Simulation summary

Task: estimate the hybrid DFT (HSE06) result for an interface-adjacent O vacancy for o-HfO$_{2}$(100) on a-Al$_{2}$O$_{3}$ (distance into orthorhombic HfO$_{2}$ from interface 2: 2.1 Å, site with 3 Hf bonds) (remark: one site in one model).
Answer: spin-only total magnetic moment of the supercell, charge state 0 0.00 Bohr magnetons and shortest distance between Hf atoms on opposite sides of the vacancy, charge state 0 3.41 Å

Q: What does RPBE//r2SCAN+rVV10 give for the reaction O-H* + TiCl4 → O-TiCl3* + HCl (first ligand exchange) on hexagonal La$_{2}$O$_{3}$(0001) hydroxylated to 10.0 OH/nm² (slab model with a 1.20 nm² lateral cell) (remark: r2SCAN+rVV10 missed its lab check on barriers; the products lie above the transition state; the saddle covers only part of the step)?
A: The saddle-point energy relative to the separated reactants is -1.43 eV.

Q: What does DD-PBE0 on HSE06 geometries give for a technetium atom occupying a gallium lattice site in 3C-GaP (charge -1, spin 1/2, about C3v symmetry, nucleus: Tc with 4 P at 2.29 to 2.33 Å, part of the defect and with the most spin)?
A: The spin density integrated over the atom's Voronoi cell is 0.497 electrons.

Q: What does DFT (r2SCAN) give for an O atom (bonded to 2 In and 1 Zn; to 3 In and 1 Zn without the defect; 2.06 Å from the defect) at interstitial H (charge +1; as a hydroxyl; nearest metals Zn at 2.6 Å, In at 2.7 Å, In at 3.0 Å, In at 3.0 Å and In at 3.0 Å) in amorphous mixed oxide of indium, gallium and zinc in the atomic proportions 2:1:1 (remark: not checked against measurements; a learned potential made the glass; includes a lasting rearrangement of the glass; without the cell's charged background, about 0.2 eV higher per unit of positive charge; with the core hole its sign may differ)?
A: The initial-state ΔBE(O 1s) vs. the O mean in the defect-free film is -0.88 eV and the initial-state O 1s core-level binding energy shift relative to the same atom in the defect-free structure is -0.42 eV.

Task: estimate the r2SCAN ΔSCF result for an O atom (neighbours Ga at 1.84 Å (which has 4 O), Ga at 1.94 Å (6 O), Ga at 2.02 Å (6 O), Ga at 2.22 Å (5 O)) in Ga$_{2}$O$_{3}$ with an amorphous structure (quenched sample no. 8, free of defects) (remark: not checked against measurements; a learned potential made the glass).
Answer: ΔE$_{B}$(O 1s) with respect to the pristine-film O average -0.13 eV

Task: estimate the HISS result for O vacancy near the amorphous Y$_{2}$O$_{3}$/amorphous SiO$_{2}$ interface (depth 1.3 Å from interface 1 into amorphous Y$_{2}$O$_{3}$, site bonded to 4 Y, E$_{F}$ at VBM(a-Y$_{2}$O$_{3}$), relative to gas-phase O$_{2}$ molecules) (remark: one site in one model; not checked against measurements).
Answer: formation energy of the defect with charge q = +1 2.29 eV and formation energy of the defect with charge q = 0 7.10 eV

Task: estimate the r2SCAN-D4//ωB97X-D3(BJ) result for the gas-phase dissociative electron attachment e⁻ + MnCp(CO)2(PF3) → MnCp(CO)2 + PF3⁻ (remark: not checked against measurements; the double hybrid and the other functionals disagree; a ground state's spin is unsure).
Answer: thermochemical onset at 0 K 2.44 eV

Task: estimate the G₀W₀@r2SCAN + r2SCAN+rVV10 relaxation energies result for molybdenum at the germanium position (Mo$_{\mathrm{Ge}}$) in triclinic Ge$_{4}$Se$_{3}$S (No. 2) (ordered alloy, host site 2i (neighbors: 1 × S, 2 × Se, ⟨d⟩ = 2.53 Å)) (remark: less sure for a partly filled d or f shell; a charge may not be stable; not converged with the cell's size; not checked against measurements).
Answer: double acceptor level (1-/2-) above E$_{v}$ 1.25 eV

Task: estimate the DFT (r2SCAN) result for an O atom (bonded to 2 Ga and 1 Zn; 2.58 Å from the defect) at an O vacancy (charge +2; the missing O was bonded to 2 Ga and 1 Zn; nearest metals Zn at 1.8 Å, Ga at 2.1 Å, Ga at 2.6 Å, Zn at 3.0 Å and Ga at 3.3 Å) in amorphous ternary oxide containing gallium and zinc in a mole ratio of 2 to 1 (remark: not checked against measurements; a learned potential made the glass; without the cell's charged background, about 0.2 eV higher per unit of positive charge; with the core hole its sign may differ).
Answer: initial-state ΔBE(O 1s) vs. the O mean in the defect-free film 0.17 eV and initial-state O 1s core-level binding energy shift relative to the same atom in the defect-free structure 0.65 eV

Task: estimate the PBE0-D3(BJ)/SMD//B3LYP-D4 result for Sn-O bond breaking by acid hydrolysis (H$_{3}$O⁺, aqueous) in the Sn(OH)$_{2}$F-OSn(OH)$_{3}$ cluster model of SnO$_{2}$ (hydrolytic pathway, 1 M etchant, 3 added explicit waters) (remark: this method missed its lab check; the metal has fewer neighbors than in many solids, so may react far more easily than its film; the metal may hold too few waters; ωB97M-V's barriers on metals are below measured ones; forms with a further bridge, which can be much lower, were left out).
Answer: overall free-energy barrier ΔG‡ (25 °C, largest climb from the reactants or any earlier minimum) 47.5 kJ/mol and lg(k/s⁻¹) per bond from Eyring theory at 25 °C and c(etchant) = 1 mol/L 4.5

Task: estimate the LAK on r2SCAN geometries result for an H atom (of a hydroxyl; nearest O at 0.998 and 1.56 Å; its O has In at 2.14 Å (which has 5 O), In at 2.30 Å (5 O), Ga at 2.34 Å (6 O)) at interstitial H (charge -1; as a hydroxyl; nearest metals In at 2.5 Å, In at 2.5 Å, In at 2.5 Å, Ga at 2.9 Å and Ga at 3.1 Å) in amorphous ternary oxide containing indium and gallium in a mole ratio of 1 to 2 (remark: such values missed their lab check, which had only other elements; a learned potential made the glass; metals trap two of the electrons, and in HSE06 such forms are almost never as stable as charge +1; includes a lasting rearrangement of the glass).
Answer: quadrupolar coupling C_Q(²H) 0.183 MHz and EFG asymmetry parameter η 0.12

Task: estimate the harmonic transition-state theory on rev-vdW-DF2 result for the reaction Ir(cyclo[CH2CH2CHCHCH2CHCHCH])(Cp)* → Ir(Cp)* + cyclo[CH2CH2CHCHCH2CHCHCH]* on Ir(100) (remark: this method missed its lab check on barriers; a much lower path may exist; an earlier saddle may be higher).
Answer: lg(k$_{rev}$/s⁻¹) at 300 °C, site-normalised, unit coverages -7.2

Task: estimate the optB88-vdW//rev-vdW-DF2 result for HCl* on Si-terminated RhSi(011) (MnP prototype, b < a < c) at a preadsorbed Cl coverage of 8.8 nm⁻² (slab area 1.58 × 10⁻¹⁴ cm² per cell) (remark: the same calculation in rev-vdW-DF2 missed its lab check on clean surfaces).
Answer: chemisorption or physisorption energy (negative if bound) -0.23 eV

Task: estimate the r2SCAN molecular dynamics result for the recoil ejection of Al from the surface of O-modified Al(111) (7.3 O nm⁻² added to the bare surface) (one trajectory following a 7.078 eV push of Al directly away from the surface along its normal, 8 Al-Al and 2 Al-O bonds holding it, 0.70 Å beneath the uppermost atom, 0.83 nm² cell at 0 K).
Answer: ΔE$_{pot}$(t = 7.66 fs) 0.38 eV, ΔE$_{pot}$(t = 15.56 fs) 0.60 eV, ΔE$_{pot}$(t = 22.34 fs) 1.20 eV, ΔE$_{pot}$(t = 31.13 fs) 2.25 eV, ΔE$_{pot}$(t = 41.13 fs) 3.12 eV and ΔE$_{pot}$(t = 50.77 fs) 3.85 eV

Q: What does ωB97M-V/SMD//B3LYP-D4 give for the aqueous cleavage of the Si-N bond of SiCl(OH)2-NHSiH3 (a cluster model of nitride with leftover Cl) by water (helped by NH3) (3 additional explicit water molecules, 1 M etchant, associative mechanism) (remark: this method missed its lab check; ωB97M-V's Si-N barriers are far below those from measured etch rates)?
A: The overall free-energy barrier ΔG‡ (25 °C, largest climb from the reactants or any earlier minimum) is 65.0 kJ/mol, the lg(k/s⁻¹) per bond from Eyring theory at 25 °C and c(etchant) = 1 mol/L is 1.4 and the decimal logarithm of the second-order Eyring rate coefficient per bond in dm³ mol⁻¹ s⁻¹ at 25 °C and infinite dilution is 1.4.

Q: What does rev-vdW-DF2 give for the reaction SiBrI* → SiBr* + I* on Si-terminated Mo5Si3(110)?
A: The breaking Si-I bond distance at the TS is 2.77 Å, the absolute value of the transition-state imaginary frequency, frozen slab is 41 cm^-1, the Q$_{ads}$^TS (Bader, net) is -0.31 e and the zero-point energy correction to the forward activation energy is -0.01 eV.